DFT results

## Ba2CdAs2 in Cmc21, (011) surface
r2SCAN results
surface energy: 0.59 J/m2

## orthorhombic Rb4PbP2Se8 in Ibam, (031) surface
r2SCAN+rVV10 results
surface energy: 0.31 J/m2

## triclinic CuIn3Se5 in P1, (01-1) surface
r2SCAN+rVV10 results
surface energy: 0.58 J/m2

## monoclinic Hf2Se3 in Cc, (010) surface
r2SCAN+rVV10 results
surface energy: 0.87 J/m2

## cubic ZnIn5O8 in F-43m, (211) surface
r2SCAN results
surface energy: 0.87 J/m2

## rhombohedral La3NiAu3 in R-3, (3-2-12) surface, spin-unpolarized
r2SCAN+rVV10 results
surface energy: 1.05 J/m2

## orthorhombic MoP2 in Cmc2_1, (021) surface
r2SCAN+rVV10 results
surface energy: 1.88 J/m2

## hexagonal BaZrSi3O9 in P-6c2, (10-11) surface
r2SCAN results
surface energy: 1.50 J/m2

## rhombohedral Li6Mg in R-3, (11-20) surface
r2SCAN results
remark: perhaps lowered by a distortion
surface energy: 0.55 J/m2

## Hg3ZnTe4 in I-42m, (110) surface
r2SCAN+rVV10 results
surface energy: 0.30 J/m2

## tetragonal Tl2HgSnS4 in I-42m, (110) surface
r2SCAN+rVV10 results
surface energy: 0.28 J/m2

## chalcopyrite CdSiP2, (110) surface
r2SCAN results
surface energy: 0.80 J/m2

## hexagonal Sc2Ni3Be in P6_3/mmc, (11-22) surface, spin-unpolarized
r2SCAN results
surface energy: 1.93 J/m2

## tetragonal NaS2 in I-42d, (112) surface
r2SCAN results
surface energy: 0.28 J/m2

## Ag2ZnSiSe4 in I-4, (101) surface
r2SCAN results
surface energy: 0.33 J/m2

## triclinic CeHf7O16 in P1, (100) surface
r2SCAN results
surface energy: 1.32 J/m2

## hexagonal ErZnAl in P6_3/mmc, (10-13) surface
r2SCAN results
surface energy: 1.34 J/m2

## orthorhombic Pd5CuIn2 in Pbam, (010) surface
r2SCAN results
surface energy: 1.49 J/m2

## cubic TmCu4Ag in F-43m, (331) surface
r2SCAN results
surface energy: 1.67 J/m2

## Ti6ON2 in P-31m, (2-1-12) surface
r2SCAN results
surface energy: 2.33 J/m2

## hexagonal Nb2VCo3 in P6_3/mmc, (21-30) surface
r2SCAN results
surface energy: 2.91 J/m2

## Cu5Ge in R32, (01-12) surface
r2SCAN results
surface energy: 1.38 J/m2

## orthorhombic SiSe in Pnma, (110) surface
r2SCAN+D4 results
surface energy: 0.24 J/m2

## stillwellite-type SrBPO5, (21-30) surface
r2SCAN results
surface energy: 0.83 J/m2

## orthorhombic Ta7Mo5 in Cmmm, (120) surface
r2SCAN results
surface energy: 3.01 J/m2

## Ag2CdGeS4 in Pna21, (210) surface
r2SCAN results
surface energy: 0.28 J/m2

## perovskite CaRhO3 in Pnma, (010) surface
r2SCAN results
surface energy: 1.39 J/m2

## tetragonal Ba5GeBr4 in I4/m, (001) surface
r2SCAN results
surface energy: 0.29 J/m2

## hexagonal YMn6Sn6 in P6/mmm, (10-10) surface
r2SCAN results
surface energy: 0.89 J/m2

## tetragonal Li4BaPd2 in P4_2/mnm, (701) surface
r2SCAN results
surface energy: 0.65 J/m2

## orthorhombic RuB4 in Pmmn, (001) surface
r2SCAN results
surface energy: 2.35 J/m2

## Pm3Nb2N6 in I4/mmm, (101) surface
r2SCAN results
surface energy: 1.31 J/m2